Calculated properties

formula	symmetry	theory	remark	net magnetic moment [μB per atom]
Rb3TlSn4	Ama2, no. 40	DFT-PBE	-	0.0
BeCN2	R-3m, no. 166	r²SCAN+rVV10	-	0.0
ZnGeAsP	I2_12_12_1, no. 24	DFT-r2SCAN	-	0.0
N3S4Cl	Cmcm	r²SCAN+D4	-	0.0
LiMnPO4	Pnma	r²SCAN+U	-	0.0
CsHoS2	R-3m, no. 166	r²SCAN+rVV10	4f moments left out	0.0
AgSH	Ama2, no. 40	DFT-r2SCAN	-	0.0
Li2Fe5S8	P-4, no. 81	r²SCAN+rVV10	-	0.3
Na3CuF4	Cm, no. 8	r²SCAN+rVV10	-	0.0
ZrICl2	Amm2, no. 38	r²SCAN+rVV10	-	0.0
Ta3Se2	P-3m1, no. 164	r²SCAN+rVV10	-	0.0
Na3Ni10O20	Pmma, no. 51	r²SCAN+rVV10	the magnetic order is undecided	0.0
Cs2SnF6	P-3m1, no. 164	DFT-PBE	-	0.0
Zr2RuIrSn2	P-4m2	DFT-r2SCAN	-	0.2
Na2SiO3	Cmc21	DFT-PBE	-	0.0
Li5BiS4	Aem2, no. 39	r²SCAN+rVV10	-	0.0